DFT results

* MnGaSn (P4/nmm): DFT-r2SCAN magnetic moment 0.00 μ_B/atom
* triclinic Ag₁₆GaSe₃₂Y₁₅ (P1): revTPSS magnetic moment 0.00 μ_B/atom
* tetragonal AgCuSe₂ (P4₂/ncm): DFT-r2SCAN magnetic moment 0.00 μ_B/atom
* Ba2CuO3 (Immm): r²SCAN+U magnetic moment 0.00 μ_B/atom
* tetragonal TlGaSe₂ (thallium gallium selenide) (I4/mcm): r²SCAN+rVV10 magnetic moment 0.00 μ_B/atom
* rhombohedral Co₃Li₂NbO₈ (R3̄m): r²SCAN+rVV10 magnetic moment 0.00 μ_B/atom
* orthorhombic PVZr (Pnma): r²SCAN+rVV10 magnetic moment 0.00 μ_B/atom
* orthorhombic GeO₈Ti₃ (Cmmm): DFT-HSE06 magnetic moment 0.00 μ_B/atom
* monoclinic BeGe₂N₄Zn (Pc): DFT-HSE06 magnetic moment 0.00 μ_B/atom
* monoclinic Hf₁₂O₃₂PtSn₃ (C2): DFT-r2SCAN magnetic moment 0.00 μ_B/atom
* hexagonal NbTi₃₅ (P6̄m2): DFT-r2SCAN magnetic moment 0.00 μ_B/atom
* orthorhombic B₃CrMn (Cmcm): DFT-r2SCAN (remark: the magnetic order is undecided) magnetic moment 0.00 μ_B/atom
* anatase TiO2 (I41/amd): r²SCANh magnetic moment 0.00 μ_B/atom
* NiTeO3 (Pnma): r²SCAN+U+rVV10 magnetic moment 0.00 μ_B/atom
* tetragonal AsScTe (P4/nmm): optB86b-vdW magnetic moment 0.00 μ_B/atom
* Hf2GeSiO8 (I-4): DFT-HSE06 magnetic moment 0.00 μ_B/atom